Simulation summary

With r²SCAN, we obtain for a neutral Rh vacancy in MgRh<sub>2</sub>NiC in P4/mmm (vs. pure elements, 30 atoms/cell) a formation energy E<sub>f</sub> of 1.49 eV.

Calculations on a neutral Nb vacancy (site 1 of 2) in Nb<sub>4</sub>ZnAlC<sub>2</sub> in P-6m2 (vs. pure elements, 32 atoms/cell) with MS1 (remark: doubtful: it includes the strain energy of another functional's geometry) yield a formation energy E<sub>f</sub> of 3.93 eV.

Calculations on a neutral Cl vacancy in a sheet of Cu<sub>2</sub>MoCl<sub>6</sub> (vs. pure elements, 36 atoms/cell) with HSE06 (remark: doubtful: it includes the strain energy of another functional's geometry) yield a formation energy E<sub>f</sub> of 1.43 eV.

Calculations on a neutral Au vacancy in CsAuCdSe<sub>2</sub> in C2/m (vs. pure elements, 30 atoms/cell) with r2SCAN+D4 (remark: doubtful: it includes the strain energy of another functional's geometry) yield a formation energy E<sub>f</sub> of 1.41 eV.

With TM, we obtain for a neutral Pt vacancy in Sr6RhPt in P-31c (32-atom cell, from the pure elements) (remark: doubtful: it includes the strain energy of another functional's geometry) a formation energy E<sub>f</sub> of 1.17 eV.

With PBEsol, we obtain for a neutral Zr vacancy (13-fold site) in Sc<sub>3</sub>ZrO in Cm (vs. pure elements, 30 atoms/cell) a formation energy E<sub>f</sub> of 2.08 eV.

Calculations on a neutral Te vacancy in Y<sub>2</sub>BiTe in R-3m (vs. pure elements, 28 atoms/cell) with PBEsol yield a formation energy E<sub>f</sub> of 3.72 eV.

With r²SCAN, we obtain for a neutral Ca vacancy in Ca<sub>2</sub>AsI in R-3m (vs. pure elements, 28 atoms/cell) a formation energy E<sub>f</sub> of 4.75 eV.